{"compound": "orthorhombic AlEr2Ge2", "space_group": "Immm", "method": "r²SCAN", "remark": "the crystal is unstable", "energy released on O2 uptake [eV per molecule]": 11.09}
{"compound": "monoclinic AlInTe3", "space_group": "Cm", "method": "r²SCAN", "atomic volume [A^3/atom]": 40}
{"compound": "orthorhombic PdLi2C2", "space_group": "Immm", "method": "r²SCAN", "magnetic moment [μB/atom]": 0.0}
{"compound": "Mn2Co2RhSb", "space_group": "P4mm", "method": "r²SCAN", "crystal density [g/cm³]": 9.28, "E_coh [eV atom⁻¹]": 4.27, "total DOS at the Fermi energy [per eV per atom]": 0.25}
{"compound": "tetragonal InGd2CaN", "space_group": "P4/mmm", "method": "r²SCAN", "magnetic moment [μB/atom]": 0.0}
{"compound": "rhombohedral UScO4", "space_group": "R-3m", "method": "GGA-PBEsol", "formation energy per atom [eV atom⁻¹]": -3.4}
{"compound": "Rb2CuAuI6", "space_group": "C2/m", "method": "r²SCAN+rVV10", "atomic volume [A^3/atom]": 38}
{"compound": "RbGd3O4F2", "space_group": "P-3m1", "method": "r²SCAN+rVV10", "maximum local magnetic moment [μB]": 6.88, "magnetisation μ_0M [T]": 0.00, "energy of the lowest non-ferromagnetic order relative to the ferromagnetic state [meV per magnetic atom]": -2}
{"compound": "tetragonal HgSe", "space_group": "I4/m", "method": "r²SCAN", "magnetic moment [μB/atom]": 0.0}
{"compound": "rhombohedral LaOBr", "space_group": "R-3m", "method": "vdW-DF3-opt2", "magnetic moment [μB/atom]": 0.0}
{"compound": "rhombohedral Pb2TeI2", "space_group": "R-3m", "method": "rev-vdW-DF2", "crystal density [g/cm³]": 6.71, "decomposition energy (negative if stable) [meV atom⁻¹]": 9}
{"compound": "Ba3GeO5", "space_group": "I4/mcm", "system": "no spin", "method": "r²SCAN", "crystal density [g/cm³]": 6.02, "E_coh [eV atom⁻¹]": 5.42, "lab value": "Ba3GeO5 (tetragonal): density 5.79 g/cm³"}
{"compound": "KMgP", "space_group": "P4/nmm", "method": "evGW0 from PBE", "minimum direct band gap (evGW0) [eV]": 2.98}
{"compound": "orthorhombic TcCuSr2O5", "space_group": "Pmmm", "method": "r²SCAN", "magnetic moment [μB/atom]": 0.0}
{"compound": "tetragonal Au2SrO2", "space_group": "I41/amd", "method": "r²SCAN", "computed direct band gap [eV]": 1.82}
{"compound": "monoclinic Fe2Sr8As2Se7", "space_group": "C2/m", "method": "r²SCAN+rVV10", "crystal density [g/cm³]": 4.76, "decomposition energy (negative if stable) [meV atom⁻¹]": 49, "E_coh [eV atom⁻¹]": 4.53, "total DOS at the Fermi energy [per eV per atom]": 0.13}
{"compound": "trigonal Pd2P2O7", "space_group": "P-31m", "method": "r²SCAN", "computed E_gap [eV]": 1.7}
{"compound": "BiI3-type VBr3", "system": "element: V", "method": "PBEsol+U+V", "average Hubbard interaction ⟨U⟩ by the linear-response (LR) method [eV]": 5.04, "mean extended Hubbard parameter V for metal–ligand pairs (linear response) [eV]": 0.25, "d-projected weight at the valence-band maximum (VBM) within PBEsol+U+V [%]": 4}
{"compound": "orthorhombic Au3Rb5O2", "space_group": "Pbam", "method": "r²SCAN+rVV10", "formation energy per atom [eV atom⁻¹]": -0.8}
{"compound": "cubic MoH", "space_group": "F-43m", "method": "r²SCAN", "magnetic moment [μB/atom]": 0.0}
{"compound": "CsC2N3", "space_group": "P1", "method": "r²SCAN+rVV10", "formation energy per atom [eV atom⁻¹]": -0.2}
{"compound": "monoclinic SrBaLi4Te4", "space_group": "P2/m", "method": "HSEsol", "computed direct band gap [eV]": 2.87, "crystal density [g/cm³]": 4.34, "decomposition energy (negative if stable) [meV atom⁻¹]": 12}
{"compound": "monoclinic Co7Fe5Si8", "space_group": "P2/m", "method": "r²SCAN", "maximum local magnetic moment [μB]": 2.95, "magnetisation μ_0M [T]": 0.83, "magnitude of the spin polarisation P at the Fermi energy [%]": 98, "energy of the lowest non-ferromagnetic order relative to the ferromagnetic state [meV per magnetic atom]": 48}
{"compound": "hexagonal BeNaAs", "space_group": "P63/mmc", "method": "r²SCAN+rVV10", "incompressibility [GPa]": 49}